{"formula": "orthorhombic Ca2NiGe", "sg": "Amm2", "xc": "a learned potential, which relaxed it where DFT didn't", "volume after relaxation with a machine-learning potential only [Å³ per atom]": 24.01, "ML-potential formation energy at its own relaxed geometry [eV/atom]": -0.411, "energy above hull (E_hull) from relaxation with only a machine learning interatomic potential [meV atom⁻¹]": 98}
{"formula": "hexagonal LuMgCd", "sg": "P-6m2", "xc": "a learned potential, which relaxed it where DFT didn't", "volume after relaxation with a machine-learning potential only [Å³ per atom]": 23.55, "ML-potential formation energy at its own relaxed geometry [eV/atom]": -0.182, "energy above hull (E_hull) from relaxation with only a machine learning interatomic potential [meV atom⁻¹]": 33}
{"formula": "orthorhombic LaNiHg2", "sg": "Cmcm", "xc": "a learned potential, which relaxed it where DFT didn't", "volume after relaxation with a machine-learning potential only [Å³ per atom]": 20.81, "ML-potential formation energy at its own relaxed geometry [eV/atom]": -0.514, "energy above hull (E_hull) from relaxation with only a machine learning interatomic potential [meV atom⁻¹]": -15}
{"formula": "orthorhombic NaPtSi", "sg": "Pnma", "xc": "a learned potential, which relaxed it where DFT didn't", "volume after relaxation with a machine-learning potential only [Å³ per atom]": 16.69, "ML-potential formation energy at its own relaxed geometry [eV/atom]": -0.477, "energy above hull (E_hull) from relaxation with only a machine learning interatomic potential [meV atom⁻¹]": 29}
{"formula": "rhombohedral Na2Au3Si", "sg": "R-3m", "xc": "a learned potential, which relaxed it where DFT didn't", "volume after relaxation with a machine-learning potential only [Å³ per atom]": 18.29, "ML-potential formation energy at its own relaxed geometry [eV/atom]": -0.207, "energy above hull (E_hull) from relaxation with only a machine learning interatomic potential [meV atom⁻¹]": 12}
{"formula": "cubic LiRhZnSi", "sg": "F-43m", "xc": "a learned potential, which relaxed it where DFT didn't", "volume after relaxation with a machine-learning potential only [Å³ per atom]": 12.68, "ML-potential formation energy at its own relaxed geometry [eV/atom]": -0.470, "energy above hull (E_hull) from relaxation with only a machine learning interatomic potential [meV atom⁻¹]": 64}
{"formula": "tetragonal TaHgTlTe", "sg": "P4/nmm", "xc": "a learned potential, which relaxed it where DFT didn't", "volume after relaxation with a machine-learning potential only [Å³ per atom]": 24.18, "ML-potential formation energy at its own relaxed geometry [eV/atom]": -0.092, "energy above hull (E_hull) from relaxation with only a machine learning interatomic potential [meV atom⁻¹]": 116}
{"formula": "orthorhombic YSiC", "sg": "Cmcm", "xc": "a learned potential, which relaxed it where DFT didn't", "volume after relaxation with a machine-learning potential only [Å³ per atom]": 16.16, "ML-potential formation energy at its own relaxed geometry [eV/atom]": -0.436, "energy above hull (E_hull) from relaxation with only a machine learning interatomic potential [meV atom⁻¹]": 182}
{"formula": "hexagonal Tc2CH", "sg": "P63/mmc", "xc": "a learned potential, which relaxed it where DFT didn't", "volume after relaxation with a machine-learning potential only [Å³ per atom]": 8.80, "ML-potential formation energy at its own relaxed geometry [eV/atom]": -0.022, "energy above hull (E_hull) from relaxation with only a machine learning interatomic potential [meV atom⁻¹]": 105}
{"formula": "trigonal Ir2Be2Ge", "sg": "P-3m1", "xc": "a learned potential, which relaxed it where DFT didn't", "volume after relaxation with a machine-learning potential only [Å³ per atom]": 13.51, "ML-potential formation energy at its own relaxed geometry [eV/atom]": -0.093, "energy above hull (E_hull) from relaxation with only a machine learning interatomic potential [meV atom⁻¹]": 406}
{"formula": "rhombohedral ScZr2MoC4", "sg": "R-3m", "xc": "a learned potential, which relaxed it where DFT didn't", "volume after relaxation with a machine-learning potential only [Å³ per atom]": 11.97, "ML-potential formation energy at its own relaxed geometry [eV/atom]": -0.628, "energy above hull (E_hull) from relaxation with only a machine learning interatomic potential [meV atom⁻¹]": 130}
{"formula": "orthorhombic Na2LiTe3", "sg": "Cmcm", "xc": "a learned potential, which relaxed it where DFT didn't", "volume after relaxation with a machine-learning potential only [Å³ per atom]": 29.44, "ML-potential formation energy at its own relaxed geometry [eV/atom]": -0.793, "energy above hull (E_hull) from relaxation with only a machine learning interatomic potential [meV atom⁻¹]": 90}
{"formula": "CsPt3PbBi3", "sg": "R-3m", "xc": "a learned potential, which relaxed it where DFT didn't", "volume after relaxation with a machine-learning potential only [Å³ per atom]": 31.89, "ML-potential formation energy at its own relaxed geometry [eV/atom]": -0.168, "energy above hull (E_hull) from relaxation with only a machine learning interatomic potential [meV atom⁻¹]": 81}
{"formula": "Hf2Zr2TcH", "sg": "I-4m2", "xc": "a learned potential, which relaxed it where DFT didn't", "volume after relaxation with a machine-learning potential only [Å³ per atom]": 17.72, "ML-potential formation energy at its own relaxed geometry [eV/atom]": -0.256, "energy above hull (E_hull) from relaxation with only a machine learning interatomic potential [meV atom⁻¹]": 65}
{"formula": "Lu2Pd2Bi", "sg": "P4/mbm", "xc": "the learned potential PET-MAD, at its own relaxed structure and not DFT's", "volume after relaxation with a machine-learning potential only [Å³ per atom]": 21.52, "ML-potential formation energy at its own relaxed geometry [eV/atom]": -0.894, "energy above hull (E_hull) from relaxation with only a machine learning interatomic potential [meV atom⁻¹]": 55}
{"formula": "tetragonal CaY4P4", "sg": "I4/mmm", "xc": "a learned potential, which relaxed it where DFT didn't", "volume after relaxation with a machine-learning potential only [Å³ per atom]": 24.77, "ML-potential formation energy at its own relaxed geometry [eV/atom]": -1.600, "energy above hull (E_hull) from relaxation with only a machine learning interatomic potential [meV atom⁻¹]": 42}
{"formula": "monoclinic CsNi2MoTe3", "sg": "P21/m", "xc": "a learned potential, which relaxed it where DFT didn't", "volume after relaxation with a machine-learning potential only [Å³ per atom]": 26.27, "ML-potential formation energy at its own relaxed geometry [eV/atom]": -0.379, "energy above hull (E_hull) from relaxation with only a machine learning interatomic potential [meV atom⁻¹]": 126}
{"formula": "cubic PbPdTe", "sg": "P213", "xc": "a learned potential, which relaxed it where DFT didn't", "volume after relaxation with a machine-learning potential only [Å³ per atom]": 23.98, "ML-potential formation energy at its own relaxed geometry [eV/atom]": -0.370, "energy above hull (E_hull) from relaxation with only a machine learning interatomic potential [meV atom⁻¹]": 7}
{"formula": "K2Ba2Bi4I3", "sg": "I4/mmm", "xc": "the learned potential PET-MAD, at its own relaxed structure and not DFT's", "volume after relaxation with a machine-learning potential only [Å³ per atom]": 40.06, "ML-potential formation energy at its own relaxed geometry [eV/atom]": -1.186, "energy above hull (E_hull) from relaxation with only a machine learning interatomic potential [meV atom⁻¹]": 66}
{"formula": "tetragonal RbCu4P3", "sg": "P4/mmm", "xc": "a learned potential, which relaxed it where DFT didn't", "volume after relaxation with a machine-learning potential only [Å³ per atom]": 17.66, "ML-potential formation energy at its own relaxed geometry [eV/atom]": -0.097, "energy above hull (E_hull) from relaxation with only a machine learning interatomic potential [meV atom⁻¹]": 124}
{"formula": "Ti3FeBe3Si2", "sg": "P-62m", "xc": "a learned potential, which relaxed it where DFT didn't", "volume after relaxation with a machine-learning potential only [Å³ per atom]": 12.39, "ML-potential formation energy at its own relaxed geometry [eV/atom]": -0.376, "energy above hull (E_hull) from relaxation with only a machine learning interatomic potential [meV atom⁻¹]": 138}
{"formula": "Lu4TaAgHg2", "sg": "I4/mmm", "xc": "a learned potential, which relaxed it where DFT didn't", "volume after relaxation with a machine-learning potential only [Å³ per atom]": 22.64, "ML-potential formation energy at its own relaxed geometry [eV/atom]": -0.189, "energy above hull (E_hull) from relaxation with only a machine learning interatomic potential [meV atom⁻¹]": 221}
{"formula": "trigonal Lu4RuBr4", "sg": "P-3m1", "xc": "a learned potential, which relaxed it where DFT didn't", "volume after relaxation with a machine-learning potential only [Å³ per atom]": 26.07, "ML-potential formation energy at its own relaxed geometry [eV/atom]": -1.243, "energy above hull (E_hull) from relaxation with only a machine learning interatomic potential [meV atom⁻¹]": 160}
{"formula": "cubic KPdBi", "sg": "P213", "xc": "a learned potential, which relaxed it where DFT didn't", "volume after relaxation with a machine-learning potential only [Å³ per atom]": 31.46, "ML-potential formation energy at its own relaxed geometry [eV/atom]": -0.272, "energy above hull (E_hull) from relaxation with only a machine learning interatomic potential [meV atom⁻¹]": 130}
{"formula": "tetragonal Ca2Au", "sg": "I4/mmm", "xc": "a learned potential, which relaxed it where DFT didn't", "volume after relaxation with a machine-learning potential only [Å³ per atom]": 28.94, "ML-potential formation energy at its own relaxed geometry [eV/atom]": -0.481, "energy above hull (E_hull) from relaxation with only a machine learning interatomic potential [meV atom⁻¹]": 67}
{"formula": "tetragonal Li2CaTiO4", "sg": "I-42m", "xc": "the learned potential PET-MAD, at its own relaxed structure and not DFT's", "volume after relaxation with a machine-learning potential only [Å³ per atom]": 11.11, "ML-potential formation energy at its own relaxed geometry [eV/atom]": -2.949, "energy above hull (E_hull) from relaxation with only a machine learning interatomic potential [meV atom⁻¹]": 25}
{"formula": "orthorhombic Li7B4", "sg": "Immm", "xc": "a learned potential, which relaxed it where DFT didn't", "volume after relaxation with a machine-learning potential only [Å³ per atom]": 13.14, "ML-potential formation energy at its own relaxed geometry [eV/atom]": 0.006, "energy above hull (E_hull) from relaxation with only a machine learning interatomic potential [meV atom⁻¹]": 167}
{"formula": "LiNi3Ge", "sg": "R3m", "xc": "the learned potential PET-OMATPES, at its own relaxed structure and not DFT's", "volume after relaxation with a machine-learning potential only [Å³ per atom]": 10.94, "ML-potential formation energy at its own relaxed geometry [eV/atom]": -0.216, "energy above hull (E_hull) from relaxation with only a machine learning interatomic potential [meV atom⁻¹]": 54}
{"formula": "Na2AuGa", "sg": "P63/mmc", "xc": "a learned potential, which relaxed it where DFT didn't", "volume after relaxation with a machine-learning potential only [Å³ per atom]": 21.66, "ML-potential formation energy at its own relaxed geometry [eV/atom]": -0.201, "energy above hull (E_hull) from relaxation with only a machine learning interatomic potential [meV atom⁻¹]": 18}
{"formula": "orthorhombic sodium cuprate(III) (NaCuO2)", "sg": "Pnma", "xc": "a learned potential, which relaxed it where DFT didn't", "volume after relaxation with a machine-learning potential only [Å³ per atom]": 11.22, "ML-potential formation energy at its own relaxed geometry [eV/atom]": -1.124, "energy above hull (E_hull) from relaxation with only a machine learning interatomic potential [meV atom⁻¹]": 16}
{"formula": "monoclinic Zr5Ru", "sg": "C2/m", "xc": "a learned potential, which relaxed it where DFT didn't", "volume after relaxation with a machine-learning potential only [Å³ per atom]": 20.85, "ML-potential formation energy at its own relaxed geometry [eV/atom]": -0.191, "energy above hull (E_hull) from relaxation with only a machine learning interatomic potential [meV atom⁻¹]": 45}
{"formula": "monoclinic AgAuO2", "sg": "P21/c", "xc": "a learned potential, which relaxed it where DFT didn't", "volume after relaxation with a machine-learning potential only [Å³ per atom]": 13.98, "ML-potential formation energy at its own relaxed geometry [eV/atom]": -0.143, "energy above hull (E_hull) from relaxation with only a machine learning interatomic potential [meV atom⁻¹]": -64}